Calculated properties

Q: What does DFT (r2SCAN) give for CoNi3Si8 (Pmmm) (-0.75% biaxial strain in the (001) plane)?
A: The maximum distance from Ni to its first-shell neighbors is 2.334 Å and the strain along the (001) plane normal is 0.497 %.

Q: What does DFT-PBE give for Ge1 Si2 (C2/c) (ε_biax = -3.6% in the (001) plane)?
A: The cell length a is 11.33 Å, the unit-cell edge length b is 6.543 Å, the unit-cell edge length c is 7.567 Å, the mass density is 3.521 g/cm^3, the mean distance to the closest neighbouring atom is 2.325 Å and the min. Si–1NN distance is 2.302 Å.